Calculated properties

Formula; Space group; Theory; Result; observed
Hf2GaSbPo2; P-4m2; r2SCAN; formation energy -0.53 eV per atom; -
KMgP; P4/nmm; r²SCAN, of the electrons alone, at long wavelengths; "refractive index 2.311; birefringence 0.223"; -
RhO2; P42/mnm; r2SCAN; "width of the hyperbolic range of photon energy 0.00 eV; chroma C* 14; lightness L* 58; redness a* 0.00; yellowness b* -14; least plasma energy over polarisations 2.94 eV"; -
CaLuNi; Pmmn; r2SCAN; formation energy -0.27 eV per atom; -
Hf2TiSiO8; I-4m2; HSE06; computed band gap 5.55 eV; -
Cs2BaF4; I-42d; HSE06; computed least direct gap 8.24 eV; -
SrNiSi; P4/nmm; r²SCAN+rVV10; volume 23.1 Å³ per atom; -
La2CdO2Se2; P42/nmc; DD-r²SCANH with spin-orbit coupling; computed band gap 3.43 eV; band gap 3.3 eV (tetragonal, approximate)
Li6AuZn; Fm-3m; r2SCAN; "density 3.96 g/cm³; energy above competing phases 52 meV/atom; cohesive energy 2.00 eV/atom; states at Fermi level 0.34 per eV per atom"; -
TlInBi; Imm2; r2SCAN; "density 9.43 g/cm³; cohesive energy 2.23 eV/atom; states at Fermi level 0.42 per eV per atom"; -
Ta2Se3; P2_1/m; r2SCAN; formation energy -0.85 eV per atom; -
BaYCuTe3; Cmcm; r²SCAN+rVV10; "density-of-states mass of the electrons 0.58 mₑ; electron mass in the lightest direction 0.29 mₑ; electron mass in the heaviest direction 0.83 mₑ; electrons' distance to the next band at their edge 0.67 eV; density-of-states mass of the holes 0.54 mₑ; hole mass in the lightest direction 0.27 mₑ"; -
K2CdTe2; Immm; r²SCAN+rVV10; formation energy -0.87 eV per atom; -
BiAlO4; I41md; r2SCAN; volume 11.2 Å³ per atom; -
InAlWO6; P4_2nm; r2SCAN; computed least direct gap 2.23 eV; -
RbPb2Cl5; I4/mcm; HSE06; computed least direct gap 4.85 eV; RbPb2Cl5 (monoclinic, P21/c): band gap 4.83 eV